DFT results

1. InGaZnO4 quenched into the amorphous state at 270 K ps⁻¹, Zn atom (bonded to 4 O; 3.82 Å from the defect) at interstitial H (charge +1; as a hydroxyl; nearest metals Ga at 2.3 Å, Zn at 2.5 Å, Zn at 2.6 Å, Ga at 2.6 Å and Zn at 2.8 Å): r²SCAN (remark: such values missed their lab check; a learned potential made the glass; includes a lasting rearrangement of the glass; the sign means little, as η is near 1) ⁶⁷Zn quadrupolar coupling constant C_Q -23.1 MHz, EFG asymmetry parameter η 0.98